First-principles data

Task: estimate the r2SCAN-D4//ωB97X-D3(BJ) result for the gas-phase ion-pair formation e⁻ + VHEt3 → VEt3⁺ (rearranged) + H⁻ + e⁻ (remark: not checked against measurements).
Answer: thermochemical threshold energy at 0 K 7.65 eV

Q: What does CCSD(T)//ωB97X-D3(BJ) give for the gas-phase ion-pair formation e⁻ + InMe(OSiMe3) → InMe⁺ + OSiMe3⁻ + e⁻ (remark: not checked against measurements)?
A: The thermochemical threshold energy at 0 K is 7.11 eV.

Task: estimate the ωB97M-V//ωB97X-D3(BJ) result for the gas-phase ion-pair formation e⁻ + CoFCl(tmeda) → CoFCl⁻ + tmeda⁺ + e⁻ (tmeda: tetramethylethylenediamine) (remark: not checked against measurements).
Answer: thermochemical threshold energy at 0 K 7.20 eV

Q: What does B2GP-PLYP-D3(BJ)//ωB97X-D3(BJ) give for the gas-phase dissociative ionization e⁻ + Sb(SiMe3)Cl2 → Sb(SiMe3)Cl⁺ (rearranged) + Cl + 2 e⁻ (remark: not checked against measurements)?
A: The thermochemical threshold energy at 0 K is 10.58 eV.

Q: What does r2SCAN-D4//ωB97X-D3(BJ) give for the gas-phase dissociative ionization e⁻ + GaH2(SMe) → GaH2 + SMe⁺ (rearranged) + 2 e⁻ (remark: not checked against measurements)?
A: The thermochemical threshold energy at 0 K is 11.45 eV.

Task: estimate the PBE0-D3(BJ)//ωB97X-D3(BJ) result for the gas-phase dissociative electron attachment e⁻ + WCl5(OSiMe3) → WCl5⁻ + OSiMe3 (remark: not checked against measurements).
Answer: thermochemical threshold energy at 0 K 0.21 eV

Q: What does CCSD(T)//ωB97X-D3(BJ) give for the gas-phase dissociative electron attachment e⁻ + SiPhF2 → SiF2 + Ph⁻ (remark: not checked against measurements)?
A: The thermochemical threshold energy at 0 K is 1.06 eV.

Task: estimate the r2SCAN-D4//ωB97X-D3(BJ) result for the gas-phase dissociative ionization e⁻ + NbCl5(py) → NbCl5⁺ + pyridine + 2 e⁻ (py: pyridine) (remark: not checked against measurements).
Answer: thermochemical threshold energy at 0 K 11.11 eV